PET-OMat-S (machine-learned potential) run on wulfenite (MoO₄Pb) (No. 88) finished: highest zone-centre vibration of the computed cell = 805.2 cm⁻¹